{"formula": "β-GaSe", "sg": "P63/mmc", "case": "sheet, 1 layer", "xc": "LDA", "cleaving energy [J m⁻²]": 0.14}
{"formula": "GaCuI4", "sg": "C2/m", "case": "2D sheet, 1L", "xc": "PET-OMat-S+D3(BJ) (machine-learned potential)", "cleaving energy [J m⁻²]": 0.29}
{"formula": "PbCuO2", "sg": "P4mm", "case": "2D sheet, 1L", "xc": "rev-vdW-DF2", "cleaving energy [J m⁻²]": 0.48}
{"formula": "ordered InSe0.5S0.5", "sg": "R3m", "case": "2D sheet, 2-layer-thick film", "xc": "BLYP+D3", "cleaving energy [J m⁻²]": 0.46}
{"formula": "TiHf2S6", "sg": "C2/m", "case": "2D sheet, 2-layer-thick film", "xc": "r²SCAN+D3(BJ)", "cleaving energy [J m⁻²]": 0.37}
{"formula": "alpha-MgCl2", "case": "2D sheet, 2-layer-thick film", "xc": "PET-MAD-S 1.6+D3(BJ) (machine-learned potential)", "cleaving energy [J m⁻²]": 0.23}
{"formula": "ordered Sn0.5Ge0.5SSe", "sg": "Pm", "case": "2D sheet, 1L", "xc": "PBE+D3(BJ)", "cleaving energy [J m⁻²]": 0.35}
{"formula": "PbSnO2", "sg": "P4/nmm", "case": "sheet, 1 layer", "xc": "PET-MAD-S 1.6+D3(BJ) (machine-learned potential)", "cleaving energy [J m⁻²]": 0.41}
{"formula": "WSSe", "sg": "Cm", "case": "2D sheet, 1L", "xc": "PET-MAD-S 1.6+D3(BJ) (machine-learned potential)", "cleaving energy [J m⁻²]": 0.43}
{"formula": "WO2Br2", "sg": "Pmma", "case": "2D sheet, 2-layer-thick film", "xc": "rev-vdW-DF2", "cleaving energy [J m⁻²]": 0.11}
{"formula": "beta-InSe", "case": "2D sheet, 2-layer-thick film", "xc": "r²SCAN+D3(BJ)", "cleaving energy [J m⁻²]": 0.26}
{"formula": "ordered W0.5Mo0.5S2", "sg": "Pm", "case": "2D sheet, 1L", "xc": "PBE+D3(BJ)", "cleaving energy [J m⁻²]": 0.54}
{"formula": "H2CoO2", "sg": "P-3m1", "case": "sheet, 3 layers", "xc": "rev-vdW-DF2", "cleaving energy [J m⁻²]": 0.55}
{"formula": "ordered SnSTe0.75Se0.25", "sg": "P3m1", "case": "2D sheet, 1L", "xc": "PBEsol+D3", "cleaving energy [J m⁻²]": 0.50}
{"formula": "PtSSe", "sg": "P21/m", "case": "2D sheet, 2-layer-thick film", "xc": "PBE+D3(BJ)", "cleaving energy [J m⁻²]": 0.64}
{"formula": "1T-TiSe2", "sg": "P-3m1", "case": "2D sheet, 1L", "xc": "PBE+D3(BJ)", "cleaving energy [J m⁻²]": 0.57}